Calculated properties

Crystal  Space group  Functional  Result
Nb$_5$Al$_3$  I4/mcm, #140  r²SCAN  ρ 6.58 g/cm^3; signed distance to the hull of all other phases (positive above) 48 meV/atom; energy of cohesion 5.68 eV/atom; total DOS at the Fermi energy 0.55 per eV per atom
Sr3CdO4  Pm-3m  r²SCAN+rVV10  ρ 5.72 g/cm^3; signed distance to the hull of all other phases (positive above) 40 meV/atom; energy of cohesion 4.89 eV/atom
Mg$_5$Ta$_3$N$_8$  R$\bar{3}$m, #166  r²SCAN+rVV10  ρ 7.83 g/cm^3; signed distance to the hull of all other phases (positive above) 36 meV/atom; energy of cohesion 5.89 eV/atom; total DOS at the Fermi energy 0.15 per eV per atom
BaPdIn$_2$Ge  I4mm, #107  r²SCAN  ρ 7.25 g/cm^3; signed distance to the hull of all other phases (positive above) -20 meV/atom; energy of cohesion 3.62 eV/atom; total DOS at the Fermi energy 0.39 per eV per atom
Ac3AlS6  Cmc21  r²SCAN+rVV10  ρ 5.30 g/cm^3; signed distance to the hull of all other phases (positive above) 23 meV/atom; energy of cohesion 5.62 eV/atom
Pd$_4$Cu$_3$Ga$_2$  P$\bar{3}$m1, #164  r²SCAN  ρ 10.34 g/cm^3; signed distance to the hull of all other phases (positive above) 25 meV/atom; energy of cohesion 4.17 eV/atom; total DOS at the Fermi energy 0.19 per eV per atom
NiIrSi  F$\bar{4}$3m, #216  r²SCAN  ρ 11.49 g/cm^3; signed distance to the hull of all other phases (positive above) -10 meV/atom; energy of cohesion 6.06 eV/atom; total DOS at the Fermi energy 0.39 per eV per atom
La$_2$Mg$_3$Sn$_4$  Cmce, #64  r²SCAN  ρ 5.72 g/cm^3; signed distance to the hull of all other phases (positive above) 33 meV/atom; energy of cohesion 3.46 eV/atom; total DOS at the Fermi energy 0.41 per eV per atom